First-principles data

CHF₃ on chlorinated monoclinic HfO₂(1̄11) with 2.3 singly coordinated (terminal) and 6.9 bridging Cl per nm², not dissociated, surface concentration 0.76E14 cm-2
functional: r²SCAN+rVV10
surface deformation energy: 0.00 eV
adsorbate preparation energy: 0.00 eV
interaction energy of adsorbate and substrate frozen in their adsorbed geometries: -0.26 eV
nonlocal correlation contribution to the adsorption energy (dispersion): -0.14 eV
change in vibrational zero-point energy (ZPE) due to adsorption: 0.01 eV
highest harmonic vibrational frequency of the adsorbate: 3127 cm⁻¹